[GGA-PBEsol] Mn₂Mg₅Se₃Te₄ (R3m): E_form = -0.70 eV per atom
[PET-OMAD-S (machine-learned potential)] Nb₃ScC₂P₂ (P3m1), uniaxially strained by -0.5% along [11̄00]: E(ε) − E(0) = 0.272 meV atom⁻¹, longitudinal stress in uniaxial tension (+) or compression (−) = -1.258 GPa
[GGA-PBEsol] Y2Sc2Ge2N (I4/mmm): density of electronic states g(E) within roughly 0.2 eV on either side of the Fermi level = 0.793 states/eV per atom
[LAK] PtRhFeV (Pmmm), under 6 GPa pressure (remark: doubtful): V/N = 13.9 Å³/atom
[r²SCAN] V₂Sc₂O₇ (C2/m), treated as non-magnetic (remark: doubtful): unit-cell edge length a = 6.214 angstrom
[r²SCAN] AlRu₅W₂ (Amm2): V/N = 14.1 Å³/atom
[GGA-PBEsol] Zn₈Ge (I4/mmm) (remark: without LO-TO splitting): highest optical phonon frequency at Γ = 165 1/cm
[r²SCAN] CrAgLiO₄ (I4̄), uniaxially strained by +3.6% along [001]: median photon energy hν for optical transitions = 4.480 eV, E(ε) − E(0) = 1.448 meV atom⁻¹, longitudinal stress in uniaxial tension (+) or compression (−) = 0.911 GPa
[r2SCAN+D3(BJ)] Zr2PtS4Se2 (Cm): reciprocal of the direction-averaged inverse hole effective mass = 0.506 mₑ
[PBEsol+DMFT] molybdenum diphosphide (MoP₂) (Cmc2₁), under 12 GPa pressure: highest long-lived on-site d-electron moment in the paramagnetic (PM) phase = 0.046 μB, maximum short-time (τ = 0) d-shell moment = 1.691 μB, ratio of the quasiparticle effective mass to the band mass = 1.067
[r2SCAN+rVV10] Pb3In2O6 (I4/mmm): electron effective mass = 0.47 mₑ
[HSE06] Sc2PSb (P63/mmc), on the lattice of Sc2PBi: computed band gap Eg = 0.00 eV